Simulation summary

hybrid DFT (HSE06) predicts that an O vacancy near the o-Hf0.5Zr0.5O2(100)/a-Al2O3 interface (distance to interface 2 = 2.9 Å, in a-Al2O3, Al coordination number 3) (remark: one site in one model; a metastable level; this method missed its lab check) has a trap energy above the o-Hf0.5Zr0.5O2 valence band maximum, +1/0 transition of 3.90 eV, an E_CBM(orthorhombic Hf0.5Zr0.5O2) − ε(+1/0) of 1.67 eV, a trap energy ET − EV for the +1/0 transition, with respect to the a-Al2O3 valence band of 3.53 eV and a depth of the (+1/0) defect level below the conduction band edge of amorphous Al2O3 of 1.91 eV. DFT (r2SCAN) predicts that a V_O–2H complex near the o-Hf0.5Zr0.5O2(100)/a-SiO2 interface (depth into orthorhombic Hf0.5Zr0.5O2 from interface 1: 5.9 Å) (remark: one site in one model; the same calculation in HSE06 missed its lab check) has a trap energy above the o-Hf0.5Zr0.5O2 valence band maximum, +2/0 transition of 2.60 eV and a trap energy above the o-Hf0.5Zr0.5O2 valence band maximum, 0/-1 transition of 4.07 eV.